Computed values

Task: estimate the r²SCAN+rVV10 result for hexagonal InCa2 [P-62m] (remark: doubtful: it includes the strain energy of another functional's geometry).
Answer: formation energy -0.45 eV per atom

Q: What does DFT-LDA give for Nb3Mn5Co3Zn [P3m1] (remark: doubtful: it includes the strain energy of another functional's geometry)?
A: The formation energy is -0.20 eV per atom.

Task: estimate the r²SCAN+rVV10 result for orthorhombic Hg4PbS3Se2 [Imm2].
Answer: formation energy -0.25 eV per atom

Q: What does rVV10 give for trigonal ReMoTiSe6 [P3m1]?
A: The formation energy is -0.53 eV per atom.